With HSE06 hybrid DFT, we obtain for HgMg3O4 [Pmn21] a calculated direct band gap of 2.66 eV and a calculated band gap including spin-orbit coupling of 2.54 eV.

With r2SCAN meta-GGA, we obtain for a LaO3Y(01-12) slab [R-3] a surface energy γ of 0.94 J m-2.

With PET-MAD, harmonic, on a structure that the potential relaxed and DFT didn't, we obtain for BaPt2O5 [P-3m1] a MLIP-predicted lowest ω_opt(Γ) (< 0 if imaginary) of -3 cm⁻¹, a MLIP highest zone-center phonon frequency without the non-analytical correction of 679 cm⁻¹, a lowest phonon frequency at cell-doubling wavevectors from a machine-learning potential (negative if imaginary) of -12 cm⁻¹, an imaginary soft-mode frequency from an ML potential (most negative value, 0 if none) of -12 cm⁻¹ and a highest phonon frequency from a machine-learned interatomic potential of 679 cm⁻¹.

With r2SCAN+rVV10, we obtain for a Na2SSnTe2(100) slab [Cmc21] a surface energy γ of 0.17 J m-2.

Calculations on BaCs3K7Sb4 [R3m] with r2SCAN meta-GGA yield an incompressibility of 15 GPa.

With r2SCAN meta-GGA, we obtain for GaLiN2Zn [P63mc] an incompressibility of 100 GPa.

With r2SCAN meta-GGA, we obtain for Hf2O6Sc [P-62m] a volume per atom of 9.7 A^3/atom.

Calculations on SiY4Zr [P4mm] with r2SCAN meta-GGA yield a net spin moment of 0.00 μ_B/atom.

Calculations on Cr9Hf [P4/mmm] with r2SCAN+rVV10 yield a highest magnetic moment on any atom of 2.56 μB, a J_s of 0.16 T and an unsigned degree of spin polarisation at E_F of 51 %.

Calculations on BaCuFeF6 [Pnma] with r2SCAN+U (remark: the magnetic order is undecided) yield a net spin moment of 0.56 μ_B/atom.

With r2SCAN meta-GGA, we obtain for BiRuSiO5 [C2/c] a volume per atom of 12.0 A^3/atom.

Calculations on B2CoO4 [C2/c] with r2SCAN+U yield a highest magnetic moment on any atom of 2.62 μB, a J_s of 0.00 T and a ferromagnetic stabilization energy relative to the lowest competing magnetic order of -6 meV per magnetic atom.